Calculated properties

Al2CO in Pna21 by DFT (r2SCAN) (remark: without LO-TO splitting) -> highest-frequency Γ mode without LO–TO splitting 859 1/cm